Calculated properties

NbAs in I4_1md, #109 / LDA / arithmetic mean of the Voigt and Reuss shear moduli 98.84 GPa / Young's modulus (Voigt–Reuss–Hill average) 252.0 GPa / elastic tensor component C11 305.2 GPa / elastic tensor component C12 162.1 GPa / elastic tensor component C13 129.7 GPa / elastic tensor component C33 244.0 GPa